## AgCu2SbTe4 in I-42m
r2SCAN+rVV10 results
calculated energy band gap: 0.00 eV

## Na$_3$PS$_4$ in I$\bar{4}$3m, No. 217
r2SCAN+rVV10 results
G-modulus: 7 GPa
modulus of elasticity in tension: 18 GPa

## Ba3Ru2O7 in I4/mmm, j: 0.2, double counting: following, bands: r2scan, kelvin: 600
r2SCAN+DMFT at 600 K with J = 0.2 eV, paramagnetic results
PM-state E$_{gap}$ (DMFT): 0.0 eV
largest screened local moment along one axis from paramagnetic DMFT: 0.56 μB
max. local √⟨m_z²⟩ (DMFT): 1.53 μB

## Ag2ZnSiTe4 in I-4, temperature: 300
Boltzmann equation in the hybrid HSE06 results
average lattice thermal conductivity at room temperature from the Boltzmann transport equation (HSE06): 1.39 W/(m·K)
lowest directional lattice thermal conductivity at room temperature from the Boltzmann transport equation with HSE06: 1.39 W/(m·K)
anisotropy factor κ$_{lat}$(max)/κ$_{lat}$(min) at room temperature from the BTE with the HSE06 hybrid functional: 1.01
mode-averaged relative phonon linewidth ⟨Γ/ω⟩ (HSE06 + BTE, 300 K): 3.50 %
HSE06 BTE fraction of phonon thermal conductivity arising from intermode tunneling at room temperature: 6.00 %

## KNdPdO$_3$ in C2/m, No. 12
r2SCAN+U+rVV10 results
crystal density: 6.10 g cm⁻³

## zinc-blende GaSb in F-43m, (110) surface
r2SCAN+rVV10 results
γ$_{surf}$: 0.69 J/m^2

## RbSr(CO$_3$)F in P$\bar{6}$m2, No. 187
DFT-r2SCAN results
G-modulus: 25 GPa
modulus of elasticity in tension: 63 GPa

## AgAu$_3$In in P2$_1$/m, No. 11
derived from r2SCAN and from the RPA on formation and cohesion (on r2SCAN's orbitals) results
abs(ΔE$_f$(RPA) − ΔE$_f$(DFT)): 0.012 eV/atom

## Sc$_3$Ni$_3$Ga (114) in Cmcm, No. 63, treated as non-magnetic
DFT-r2SCAN results
work function Φ: 3.82 eV

## monoclinic LiYO$_2$
DFT-HSE06 results
calculated energy band gap: 5.79 eV

## Cs$_3$Au$_3$As$_2$ in R$\bar{3}$m, No. 166
DFT-r2SCAN results
calculated minimum direct band gap: 1.63 eV

## Ir$_2$Si$_3$ (11$\bar{2}$3) in R$\bar{3}$c, No. 167
DFT-r2SCAN results
γ$_{surf}$: 1.21 J/m^2

## WMoO$_4$ in Cmmm, No. 65
the RPA on the spins' coupling (on r2SCAN+U's orbitals) results
energy of antiparallel relative to parallel spins in the random phase approximation: 6 meV per magnetic atom

## Zr$_3$HgO (001) in Cmcm, No. 63
DFT-r2SCAN results
γ$_{surf}$: 1.74 J/m^2

## SrAl2SiO3N2 in P212121
DFT-r2SCAN results
G-modulus: 69 GPa
modulus of elasticity in tension: 176 GPa

## AlS in R3m, No. 160
a fit to the RPA's screening (on r2SCAN's bands) results
inverse screening length: 1.21 Å⁻¹

## MnFe$_4$Al$_3$ in P4/mmm, No. 123
DFT-r2SCAN results
remark: the magnetic order is undecided
maximum local moment m$_{max}$: 3.56 μB
saturation magnetization: 0.44 T
magnitude of the spin polarization at the Fermi level: 19 %
lowest energy among non-FM spin configurations, referenced to FM: -61 meV per magnetic atom

## wurtzite GaN in P6$_3$mc, No. 186
DFT-r2SCAN results
calculated energy band gap: 2.35 eV
experiment: band gap = 3.4 eV (bulk)

## xenotime YPO$_4$ in I4$_1$/amd, No. 141, gap: HSE06, wavelength: 589, thickness: 500
r2SCAN with independent particles and HSE06's gap, where absorption reaches 1 per μm results
remark: by direct transitions alone, 0.21 eV above the indirect gap
absorption onset (α = 1 μm⁻¹): 8.03 eV

## Ga-1212 (Sr$_2$YCu$_2$GaO$_7$)
DFT-r2SCAN results
G-modulus: 64 GPa
modulus of elasticity in tension: 164 GPa

## VAu$_2$ in Immm, No. 71
DFT-r2SCAN results
maximum local moment m$_{max}$: 2.22 μB
saturation magnetization: 0.00 T
magnitude of the spin polarization at the Fermi level: 0.00 %
lowest energy among non-FM spin configurations, referenced to FM: -125 meV per magnetic atom

## Zr$_3$S (141) in P4$_2$/n, No. 86
DFT-r2SCAN results
γ$_{surf}$: 1.56 J/m^2

## Sr2Ir5B4 in Fmmm
DFT-r2SCAN results
magnetic moment: 0.00 μ_B/atom

## MoO(PO$_4$) in Cc, No. 9
r2SCAN+U results
magnetic moment: 0.00 μ_B/atom